Computed values

fully H-passivated, Si-terminated 4H-SiC(0001), one H per top Si, recoil ejection of C from the surface, C bound to the surface by 4 C-Si bonds and 2.10 Å lower than the top atom of the slab, kicked 50° off the outward normal along a random unobstructed azimuth, 0.98 nm² lateral cell, 0 K by r2SCAN molecular dynamics (remark: not checked against measurements) => outward kinetic energy left to the C once it has escaped (estimated after a recoil of 21.06 eV) 0.78 eV, outward kinetic energy left to the C once it has escaped (estimated after a recoil of 29.28 eV) 4.97 eV